First-principles data

According to transition-state theory on r²SCAN-D4//PBE0-D3(BJ), the gas-phase reaction PbEt2 → PbHEt + C2H4 (remark: not checked against measurements; the saddle lies below the separated products) has a log10 of the high-pressure rate constant in s⁻¹ (200 °C) of 3.4, a log10 of the high-pressure rate constant in s⁻¹ (300 °C) of 5.1 and a log10 of the high-pressure rate constant in s⁻¹ (400 °C) of 6.3. According to transition-state theory on PBE0-D3(BJ), the gas-phase reaction ZnMe(NHMe) → ZnHMe + HN=CH2 (remark: not checked against measurements) has a log10 of the high-pressure rate constant in s⁻¹ (200 °C) of -7.0, a log10 of the high-pressure rate constant in s⁻¹ (300 °C) of -3.6 and a log10 of the high-pressure rate constant in s⁻¹ (400 °C) of -1.1. At the transition-state theory on CCSD(T)//PBE0-D3(BJ) level, the gas-phase reaction PH2Ph → PH + C6H6 (remark: not checked against measurements; a structure keeps a stray imaginary mode; a large T1 diagnostic; the products need a change of spin) shows a log10 of the high-pressure rate constant in s⁻¹ (200 °C) of -14.3, a log10 of the high-pressure rate constant in s⁻¹ (300 °C) of -9.4 and a log10 of the high-pressure rate constant in s⁻¹ (400 °C) of -6.0. According to transition-state theory on ωB97M-V, the gas-phase reaction BiH2(iPr) → BiH3 + propene (remark: not checked against measurements) has a log10 of the high-pressure rate constant in s⁻¹ (200 °C) of -11.5, a log10 of the high-pressure rate constant in s⁻¹ (300 °C) of -7.1 and a log10 of the high-pressure rate constant in s⁻¹ (400 °C) of -4.0. At the transition-state theory on r²SCAN-D4//PBE0-D3(BJ) level, the gas-phase reaction BiH3 → BiH + H2 (remark: not checked against measurements; the products need a change of spin) shows a log10 of the high-pressure rate constant in s⁻¹ (200 °C) of 1.9, a log10 of the high-pressure rate constant in s⁻¹ (300 °C) of 4.0 and a log10 of the high-pressure rate constant in s⁻¹ (400 °C) of 5.4. According to transition-state theory on r²SCAN-D4//PBE0-D3(BJ), the gas-phase reaction ZnH(NEt2) → ZnH(NHEt) + C2H4 (remark: not checked against measurements) has a log10 of the high-pressure rate constant in s⁻¹ (200 °C) of -15.4, a log10 of the high-pressure rate constant in s⁻¹ (300 °C) of -10.3 and a log10 of the high-pressure rate constant in s⁻¹ (400 °C) of -6.7. At the transition-state theory on ωB97M-V//PBE0-D3(BJ) level, the gas-phase reaction V(NHtBu)4 → V(NH2)(NHtBu)3 + Me2C=CH2 (remark: not checked against measurements) shows a log10 of the high-pressure rate constant in s⁻¹ (200 °C) of -19.1, a log10 of the high-pressure rate constant in s⁻¹ (300 °C) of -13.4 and a log10 of the high-pressure rate constant in s⁻¹ (400 °C) of -9.4. According to transition-state theory on ωB97M(2)//PBE0-D3(BJ), the gas-phase reaction Si(nPr)4 → SiH(nPr)3 + propene (remark: not checked against measurements) has a log10 of the high-pressure rate constant in s⁻¹ (200 °C) of -25.4, a log10 of the high-pressure rate constant in s⁻¹ (300 °C) of -18.6 and a log10 of the high-pressure rate constant in s⁻¹ (400 °C) of -13.7. At the transition-state theory on ωB97M-V//PBE0-D3(BJ) level, the gas-phase reaction CuEt → CuH + C2H4 (remark: not checked against measurements) shows a log10 of the high-pressure rate constant in s⁻¹ (200 °C) of -6.3, a log10 of the high-pressure rate constant in s⁻¹ (300 °C) of -2.9 and a log10 of the high-pressure rate constant in s⁻¹ (400 °C) of -0.5. At the transition-state theory on CCSD(T)//PBE0-D3(BJ) level, the gas-phase reaction Zr(NMe2)3(NEtMe) → ZrH(NMe2)3 + MeN=CHMe (remark: not checked against measurements; the saddle lies below the separated products) shows a log10 of the high-pressure rate constant in s⁻¹ (200 °C) of -4.9, a log10 of the high-pressure rate constant in s⁻¹ (300 °C) of -1.7 and a log10 of the high-pressure rate constant in s⁻¹ (400 °C) of 0.5. According to transition-state theory on PBE0-D3(BJ), the gas-phase reaction Zn(iPr)Cl → ZnHCl + propene (remark: not checked against measurements) has a log10 of the high-pressure rate constant in s⁻¹ (200 °C) of -10.4, a log10 of the high-pressure rate constant in s⁻¹ (300 °C) of -6.2 and a log10 of the high-pressure rate constant in s⁻¹ (400 °C) of -3.2. At the transition-state theory on ωB97M(2)//PBE0-D3(BJ) level, the gas-phase reaction B(NiPr2)3 → BH(NiPr2)2 + iPrN=CMe2 (remark: not checked against measurements) shows a log10 of the high-pressure rate constant in s⁻¹ (200 °C) of -14.8, a log10 of the high-pressure rate constant in s⁻¹ (300 °C) of -9.8 and a log10 of the high-pressure rate constant in s⁻¹ (400 °C) of -6.2.